DFT results

## clean (10-10) surface of AlN, Xe atom (bonded to Al of the surface) of reacted XeF2 (split into Xe (on Al) and 2 × F (on Al)), coverage 1.08 per nm²
r2SCAN+rVV10 results
remark: other products may be lower
bond length Xe-Al (to the surface): 2.96 Å
height above the adsorbate-free surface's top heavy atom: 2.7 Å